Simulation summary

At the DFT-r2SCAN level, a Zn atom (bonded to 4 O at 1.88 to 2.47 Å) in a-InGaZnO₄ model prepared by cooling at 270 K/ps (no defects, quench #3) (remark: such values missed their lab check; a learned potential made the glass) shows an electric quadrupole interaction constant C_Q(⁶⁷Zn) of 44.9 MHz and an EFG asymmetry parameter η of 0.49.

According to DFT-r2SCAN, a Zn atom (bonded to 4 O at 1.85 to 2.06 Å) in amorphous InGaZnO_x (In/Ga/Zn molar ratio 1/1/2) (no defects, quench #2) (remark: such values missed their lab check; a learned potential made the glass; the sign means little, as η is near 1) has an electric quadrupole interaction constant C_Q(⁶⁷Zn) of -23.7 MHz and an EFG asymmetry parameter η of 0.92.

According to DFT-r2SCAN, a Zn atom (bonded to 5 O; 2.70 Å from the defect) at an O vacancy holding one H (charge -1; as H on metal; the missing O was bonded to 1 Ga and 2 Zn; nearest metals Ga at 1.5 Å, Zn at 1.7 Å, Zn at 1.8 Å, Zn at 2.7 Å and Ga at 3.3 Å) in amorphous In-Ga-Zn oxide (In:Ga:Zn = 1:3:6) (remark: such values missed their lab check; a learned potential made the glass; metals trap two of the electrons, and in HSE06 such forms are almost never as stable as charge +1) has an electric quadrupole interaction constant C_Q(⁶⁷Zn) of 19.5 MHz and an EFG asymmetry parameter η of 0.87.

At the LAK on r²SCAN geometries level, a Zn atom (bonded to 4 O; 3.63 Å from the defect) at an O vacancy (charge +2; the missing O was bonded to 2 In and 1 Zn; nearest metals In at 2.3 Å, Zn at 2.3 Å, In at 2.7 Å, Zn at 2.8 Å and Zn at 2.9 Å) in amorphous In-Zn oxide (In:Zn = 1:3) (remark: such values missed their lab check; a learned potential made the glass) shows an electric quadrupole interaction constant C_Q(⁶⁷Zn) of -18.0 MHz.

At the HSE06 on r²SCAN geometries level, a Zn atom (bonded to 4 O; 3.21 Å from the defect) at an O vacancy (charge +2; the missing O was bonded to 4 Zn; nearest metals Zn at 1.7 Å, Zn at 2.1 Å, Zn at 2.9 Å, Zn at 2.9 Å and Zn at 3.0 Å) in amorphous indium-zinc oxide (1:5 In:Zn) (remark: such values missed their lab check; a learned potential made the glass) shows an electric quadrupole interaction constant C_Q(⁶⁷Zn) of 21.0 MHz.

According to LAK on r²SCAN geometries, a Zn atom (bonded to 3 O; to 4 O without the defect; 2.89 Å from the defect) at interstitial H (charge -1; as H on metal; nearest metals Ga at 1.5 Å, Zn at 2.2 Å, Zn at 2.3 Å, Zn at 2.9 Å and Zn at 3.4 Å) in amorphous gallium-zinc oxide (1:2 Ga:Zn) (remark: such values missed their lab check; a learned potential made the glass; usually not the lowest form at this charge) has an electric quadrupole interaction constant C_Q(⁶⁷Zn) of 46.3 MHz.

At the DFT-r2SCAN level, a Zn atom (bonded to 5 O; 3.15 Å from the defect) at an O vacancy (charge +2; the missing O was bonded to 1 In, 1 Ga and 1 Zn; nearest metals Zn at 2.0 Å, Ga at 2.5 Å, In at 2.5 Å, Zn at 3.2 Å and Ga at 3.6 Å) in amorphous InGaZnO_x (In/Ga/Zn molar ratio 4/2/3) (remark: such values missed their lab check; a learned potential made the glass) shows an electric quadrupole interaction constant C_Q(⁶⁷Zn) of 7.8 MHz and an EFG asymmetry parameter η of 0.40.

At the LAK on r²SCAN geometries level, a Zn atom (bonded to 4 O; 3.25 Å from the defect) at interstitial H (charge +1; as a hydroxyl; nearest metals Zn at 2.5 Å, Zn at 2.5 Å, Zn at 2.6 Å, Zn at 2.7 Å and Ga at 3.2 Å) in amorphous InGaZnO_x (In/Ga/Zn molar ratio 1/1/4) (remark: such values missed their lab check; a learned potential made the glass) shows an electric quadrupole interaction constant C_Q(⁶⁷Zn) of 18.2 MHz.